Q: What does GGA-PBEsol give for PbB2SiO6 (R-3, No. 148)?
A: The static dielectric constant is 16.

Task: estimate the GGA-PBEsol result for ordered AlP0.4As0.4Sb0.2 (R3m, No. 160) (remark: without LO-TO splitting).
Answer: highest zone-center phonon 444 cm-1

Task: estimate the rev-vdW-DF2 result for ordered Hf0.25Zr0.5Ti0.25N (Pmm2, No. 25).
Answer: density of states within about 0.2 eV of the Fermi level 0.296 states/eV per atom

Task: estimate the GGA-PBEsol result for LiTiPtTl (F-43m, No. 216).
Answer: electron effective mass 3.29 m_e